Simulation summary

Formula	Space group	Case	Method	Remark	Formation energy [eV]
SnGe6Si	R3	neutral Sn vacancy, 32-atom cell, from the pure elements	MS-B86bl	doubtful: it includes the strain energy of another functional's geometry	1.7
Sc4PSe2S	P2/m	neutral Se vacancy (site 2 of 2), 32-atom cell, from the pure elements	HSE06	doubtful: it includes the strain energy of another functional's geometry	3.9
LaAu4AgGa2	R-3m	neutral La interstitial, 32-atom cell, from the pure elements	HSE06	doubtful: it includes the strain energy of another functional's geometry	1.5
ordered Mg0.2Cd0.8Se0.4Te0.6	Cm, No. 8	neutral Cd vacancy (next to 3 Se and 1 Te), vs. pure elements, 30 atoms/cell	r2SCAN+rVV10	doubtful: it includes the strain energy of another functional's geometry	3.7